DFT results

- ScPdZn2 [Fm-3m, No. 225]: r2SCAN volume per atom 15 Å^3/atom
- Cu2AmO2(PO4)2 [C2/m]: r2SCAN shifted to the HSE06 gap static refractive index n(0) 1.91, ion-clamped dielectric constant 3.63, n(589 nm) 1.99, optical birefringence (λ → ∞) 0.223, optical birefringence at 589 nm 0.235, direct optical absorption onset E_onset at 1 μm⁻¹ 2.82 eV
- Sc8IrCu2 [C2/m, No. 12]: r2SCAN Sc-3d N(EF) per eV per Sc atom 0.43, Ir-5d N(EF) per eV per Ir atom 0.11, Cu-3d N(EF) per eV per Cu atom 0.046
- Hf2Pd2AlSb [I-42d, No. 122]: r2SCAN Sb 5s orbital occupancy per atom 1.5, barycentre of the filled part of the Sb 5s band referenced to the valence band edge Ev -10.15 eV, Sb 5p orbital occupancy per atom 3.7, barycentre of the filled part of the Sb 5p band referenced to the valence band edge Ev -3.53 eV
- C10H10CrO5S [P-1]: r2SCAN+rVV10 shifted to the HSE06 gap direct optical absorption onset E_onset at 1 μm⁻¹ 3.29 eV, calculated absorption threshold measured from the band-gap energy 0.04 eV, direct optical absorption onset E_onset at 10 μm⁻¹ 3.43 eV, absorption coefficient at 589 nm from direct transitions 0.00 per μm, photovoltaic efficiency limit of a 0.5 μm film from direct optical transitions 2.1 %
- MnPaNpO6 [P21/c, No. 14]: r2SCAN+U Vzz(Mn) -2.34 ×10²¹ V/m², EFG asymmetry parameter η at the Mn site 0.41, magnitude of the Mn quadrupole coupling constant 18.6 MHz, highest-frequency Mn NQR line 5.43 MHz
- SrMg2Pd [Cmcm, No. 63]: r2SCAN plasma frequency 4.47 eV, RMS Fermi velocity 5.69 ×10⁵ m/s, product of electrical resistivity ρ and carrier mean free path λ 16.0 ×10⁻¹⁶ Ω m², min. plasma freq. 3.35 eV, largest principal value of ωp 5.44 eV, ρ0λ along the best axis 11.7 ×10⁻¹⁶ Ω m²
- KNpTeSe [R3m, No. 160]: r2SCAN+rVV10 volume per atom 34 Å^3/atom
- ScRh3Ge2 [P63/mmc, No. 194]: r2SCAN spectral position of the reflectivity minimum 440 nm, reflectance at the local minimum of the reflection spectrum 43 %
- WNiP8 [P-31c]: r2SCAN B0 153 GPa
- CaScTiPt2 [I-4m2, No. 119]: r2SCAN lightness (L*) 73, a* coordinate in CIELAB color space 0.00, color parameter b* 9, metric chroma C*ab 9
- LaY2Sn7 [Cmmm, No. 65]: r2SCAN shear modulus G 34.9 GPa, modulus of elasticity in tension 87.9 GPa, Poisson ratio (ν) 0.26, mass density 7.08 g cm⁻³, incompressibility K 60.5 GPa, universal anisotropy index A^U 0.51
- SrPd(SeO3)2 [C2/c, No. 15]: r2SCAN shear modulus G 18.4 GPa, modulus of elasticity in tension 49.0 GPa, Poisson ratio (ν) 0.33, mass density 4.68 g cm⁻³, incompressibility K 45.2 GPa, universal anisotropy index A^U 3.5
- Tl2Cr2GeS6 [C2/m, No. 12]: r2SCAN out-of-plane hole effective mass (⊥ ab) 0.27 m_0, a-axis hole effective mass 1.7 m_0, effective mass of holes in the b direction 3.5 m_0
- Ca6Al2Sb [Immm]: r2SCAN real part of the relative permittivity at 633 nm -0.01, imaginary dielectric function ε2(633 nm) 11
- Re4Xe3O10F14 [P-1, No. 2]: r2SCAN+rVV10 mh* along [10−1] 4.8 m_0
- Ta3Mo5 [Immm, No. 71]: r2SCAN real part of the relative permittivity at 633 nm -2.9, imaginary dielectric function ε2(633 nm) 26
- Tl3W2Cl9 [P63/mmc, No. 194]: r2SCAN+U+rVV10 shear modulus G 5.5 GPa, modulus of elasticity in tension 15.2 GPa, Poisson ratio (ν) 0.39, mass density 5.91 g cm⁻³, incompressibility K 22.3 GPa, universal anisotropy index A^U 8.5
- Co5Ir3 [Cmmm, No. 65]: r2SCAN plasma frequency 5.67 eV, RMS Fermi velocity 4.40 ×10⁵ m/s, product of electrical resistivity ρ and carrier mean free path λ 7.66 ×10⁻¹⁶ Ω m², min. plasma freq. 5.31 eV, largest principal value of ωp 6.27 eV, ρ0λ along the best axis 6.50 ×10⁻¹⁶ Ω m²
- YPt3Sn [I4mm]: r2SCAN resistivity–mean free path product along the worst axis 17.8 ×10⁻¹⁶ Ω m²
- MgSeO3·2H2O [P21/c, No. 14]: r2SCAN Vzz(Mg) -0.97 ×10²¹ V/m², EFG asymmetry parameter η at the Mg site 0.81, magnitude of the Mg quadrupole coupling constant 4.67 MHz, highest-frequency Mg NQR line 1.27 MHz, Vzz(Se) -35.5 ×10²¹ V/m², EFG asymmetry parameter η at the Se site 0.08
- Sc3Zr3FeTe2 [P-62m, No. 189]: r2SCAN Fermi-level DOS including spin-orbit effects 0.72 per eV per atom
- BiOSe [I4/mmm]: r2SCAN with spin–orbit coupling magnitude of the valence-band spin splitting 0.00 meV, valence-band spin-splitting coefficient α 0.00 eV Å, spin splitting of the conduction band 0.00 meV, conduction-band spin-splitting coefficient α 0.00 eV Å
- Cs2Ac2NpS6 [C2/m, No. 12]: r2SCAN+rVV10 shifted to the HSE06 gap static refractive index n(0) 2.02, ion-clamped dielectric constant 4.10, n(589 nm) 2.10, optical birefringence (λ → ∞) 0.116, optical birefringence at 589 nm 0.141, Abbe number 17